Computed values

[PBEsol] sulfur at the Σ5 (310)[001] symmetric tilt grain boundary in fcc copper, one segregated atom for every 0.81 nm² of boundary (remark: the same calculation in r2SCAN missed its lab check): energy change on moving the solute from a substitutional site in bulk Cu to the most stable segregation site = -0.93 eV